Computed values

r2SCAN gives RaHf(AsO4)2 (C2/m) an occupation n_2p per O atom of 5.0 and an occupied O 2p band center relative to the valence band maximum of -1.97 eV.

r2SCAN predicts that Mn2YbGe2 (I4/mmm, #139) has an occupation n_4s per Ge atom of 1.3, a band center ε_4s − E_F of occupied Ge states of -9.33 eV, an occupation n_4p per Ge atom of 3.3 and a band center ε_4p − E_F of occupied Ge states of -3.26 eV.

r²SCAN+rVV10 gives CH6MnN10 (P21/c) an occupation n_1s per H atom of 0.5 and an occupied H 1s band center relative to the valence band maximum of -7.19 eV.

r2SCAN predicts that Sc4AuC2Bi (P-6m2, #187) has an occupation n_3d per Sc atom of 1.8, an occupation n_5d per Au atom of 9.7, a band center ε_5d − E_F of occupied Au states of -5.04 eV, an occupation n_2p per C atom of 3.5, a band center ε_2p − E_F of occupied C states of -2.30 eV and an occupation n_6s per Bi atom of 1.8.

r2SCAN predicts that Y2SeF4 (R-3m, #166) has an occupation n_4d per Y atom of 1.2, an occupied Y 4d band center relative to the valence band maximum of -4.79 eV, an occupation n_4p per Se atom of 4.8, an occupied Se 4p band center relative to the valence band maximum of -1.38 eV, an occupation n_2p per F atom of 5.6 and an occupied F 2p band center relative to the valence band maximum of -5.54 eV.

r2SCAN gives WSb2S (C2/m, #12) an occupation n_5d per W atom of 5.1, a band center ε_5d − E_F of occupied W states of -3.54 eV, an occupation n_5s per Sb atom of 1.7, a band center ε_5s − E_F of occupied Sb states of -9.54 eV, an occupation n_5p per Sb atom of 3.2 and a band center ε_5p − E_F of occupied Sb states of -3.34 eV.

r2SCAN gives Pa2MnSeS4 (C2/m, #12) an occupation n_3d per Mn atom of 5.3, a band center ε_3d − E_F of occupied Mn states of -3.81 eV, an occupation n_6d per Pa atom of 2.6, an occupation n_5f per Pa atom of 1.7, a band center ε_5f − E_F of occupied Pa states of -1.80 eV and an occupation n_4p per Se atom of 4.2.

r²SCAN+U gives FeZn3Ca4Si8O24 (P1, #1) an occupation n_2p per O atom of 5.2 and an occupied O 2p band center relative to the valence band maximum of -4.98 eV.

r2SCAN gives AuPt2Mn (P4/mmm, #123) an occupation n_3d per Mn atom of 5.5, a band center ε_3d − E_F of occupied Mn states of -2.99 eV, an occupation n_5d per Pt atom of 9.1, a band center ε_5d − E_F of occupied Pt states of -2.93 eV, an occupation n_5d per Au atom of 9.6 and a band center ε_5d − E_F of occupied Au states of -4.72 eV.

r²SCAN+rVV10 predicts that C24H28Co2 (P-1) has an occupation n_3d per Co atom of 7.6, an occupied Co 3d band center relative to the valence band maximum of -1.97 eV, an occupation n_2p per C atom of 3.1, an occupied C 2p band center relative to the valence band maximum of -6.98 eV, an occupation n_1s per H atom of 0.6 and an occupied H 1s band center relative to the valence band maximum of -7.32 eV.

r2SCAN gives Ti2HfSc3N6 (C2/m, #12) an occupation n_3d per Sc atom of 1.5, a band center ε_3d − E_F of occupied Sc states of -4.18 eV, an occupation n_5d per Hf atom of 2.2, a band center ε_5d − E_F of occupied Hf states of -4.92 eV, an occupation n_3d per Ti atom of 2.4 and a band center ε_3d − E_F of occupied Ti states of -3.82 eV.

r²SCAN+rVV10 gives C16H18Cl2N4 (P-1, #2) an occupation n_3p per Cl atom of 5.1 and an occupied Cl 3p band center relative to the valence band maximum of -3.33 eV.

r2SCAN predicts that NaSi6 (Cmcm, #63) has an occupation n_3p per Si atom of 2.9 and a band center ε_3p − E_F of occupied Si states of -4.71 eV.

r²SCAN+rVV10 gives Pb2Fr2O3 (I2_13, #199) an occupation n_6s per Pb atom of 1.6, an occupied Pb 6s band center relative to the valence band maximum of -6.51 eV, an occupation n_6p per Pb atom of 1.4, an occupied Pb 6p band center relative to the valence band maximum of -2.72 eV, an occupation n_2p per O atom of 5.1 and an occupied O 2p band center relative to the valence band maximum of -1.89 eV.

r2SCAN predicts that Ga5PdY (P4/mmm, #123) has an occupation n_4d per Y atom of 2.4, a band center ε_4d − E_F of occupied Y states of -3.11 eV, an occupation n_4d per Pd atom of 9.2, a band center ε_4d − E_F of occupied Pd states of -4.45 eV, an occupation n_4s per Ga atom of 1.1 and a band center ε_4s − E_F of occupied Ga states of -6.57 eV.

r2SCAN gives CsAgTeF6 (P1) an occupation n_5p per Te atom of 1.5, an occupied Te 5p band center relative to the valence band maximum of -5.72 eV, an occupation n_2p per F atom of 5.6 and an occupied F 2p band center relative to the valence band maximum of -3.87 eV.